Computed values

1. monoclinic Pb<sub>7</sub>Se<sub>5</sub>Te<sub>2</sub> (space group C2/m), bismuth atom occupying a lead lattice site (BiPb) (site 1 of 4), 1 in every 21 substituted: HSE06 calculated widest gap near the Fermi level 0.521 eV, calculated gap between filled and empty levels 0.000 eV
2. orthorhombic CaGe<sub>2</sub>O<sub>5</sub> (space group Pbam): BEEF-vdW calculated widest gap near the Fermi level 3.230 eV, calculated gap between filled and empty levels 3.230 eV
3. monoclinic HgCd<sub>3</sub>Se<sub>2</sub>Te<sub>2</sub> (space group Cm), sulfur atom occupying a tellurium lattice site (STe) (next to 2 Cd and 2 Hg), 1 in every 8 substituted: HSE06 calculated widest gap near the Fermi level 0.869 eV, calculated gap between filled and empty levels 0.869 eV
4. rhombohedral VInMg<sub>2</sub>O<sub>6</sub> (space group R3), titanium atom occupying a vanadium lattice site (Ti<sub>V</sub>), 1 in every 4 substituted: TPSS calculated widest gap near the Fermi level 2.046 eV, calculated gap between filled and empty levels 0.000 eV
5. rhombohedral AlRbC<sub>2</sub>O<sub>6</sub> (space group R-3), neutral rubidium vacancy (VRb), calculated in a cell of 40 atoms: PBEsol calculated widest gap near the Fermi level 4.725 eV, calculated gap between filled and empty levels 0.000 eV
6. ZnTe (space group F-43m), Rh substituting for Zn, 1 in 16: r2SCAN calculated widest gap near the Fermi level 0.675 eV, calculated gap between filled and empty levels 0.527 eV; vs expt.: undoped ZnTe (F-43m): band gap = 2.28 eV (298 K)
7. tetragonal ZrS (space group I4<sub>1</sub>md), molybdenum atom occupying a zirconium lattice site (MoZr), 1 in every 18 substituted: HSE06 (remark: doubtful: the k-points may have missed a band edge, or a crossing of bands) calculated widest gap near the Fermi level 0.236 eV, calculated gap between filled and empty levels 0.236 eV; vs expt.: undoped ZrS (NaCl type, Fm-3m): band gap = 0 eV (a metal, no gap)
8. MoWZrS<sub>6</sub>, neutral sulfur vacancy (VS) (next to 2 Mo and 1 W) in a sheet, calculated in a cell of 27 atoms: PBEsol calculated widest gap near the Fermi level 0.243 eV, calculated gap between filled and empty levels 0.131 eV
9. monoclinic CsCOF<sub>3</sub> (space group P2<sub>1</sub>/c), neutral fluorine vacancy (VF) (4-fold site), calculated in a cell of 24 atoms: DD-r²SCANH calculated widest gap near the Fermi level 7.162 eV, calculated gap between filled and empty levels 7.162 eV, net spin moment of the cell 1 μB, largest spin moment on one atom 0.356 μB
10. orthorhombic AgLaSrS<sub>2</sub>Te (space group Cmcm), neutral tellurium vacancy (VTe), calculated in a cell of 36 atoms: HSE06 calculated widest gap near the Fermi level 1.585 eV, calculated gap between filled and empty levels 1.585 eV
11. orthorhombic CdSr<sub>2</sub>AsSb (space group Cmc2<sub>1</sub>): optB88-vdW calculated widest gap near the Fermi level 0.340 eV, calculated gap between filled and empty levels 0.340 eV
12. tetragonal YBaSe<sub>2</sub>F (space group P4/mmm), neutral yttrium vacancy (VY), calculated in a cell of 30 atoms: r2SCAN calculated widest gap near the Fermi level 2.270 eV, calculated gap between filled and empty levels 0.000 eV